First-principles data

1. hydroxylated monoclinic HfO2(-111), with 2.3 terminal OH and 2.3 bridging OH per nm², O atom (in C5HF6O2; bonded to C, and to Hf of the surface; one of 2 alike) of reacted hexafluoroacetylacetone (enol) (split into C5HF6O2 (on Hf) and H (on O)), coverage 0.76 per nm²: r²SCAN+rVV10 (remark: other products may be lower) bond length O-C 1.24 Å, bond length O-Hf (to the surface) 2.20 Å, height above the adsorbate-free surface's top heavy atom 0.4 Å
2. otherwise H-terminated Si(110), reaction SiH2Cl* → SiH* + HCl(g) (elimination from an adsorbed fragment; the group's Cl leaves with one of its own H atoms) at two bonded surface atoms (Si-SiH2Cl and Si-H), 1.25 nm² simulation cell: rev-vdW-DF2//r²SCAN+rVV10 (remark: not checked against measurements) activation barrier 2.49 eV, reverse barrier (from the adsorbed products) 0.03 eV, overall barrier (largest rise from any state to a later one, desorption included) 2.73 eV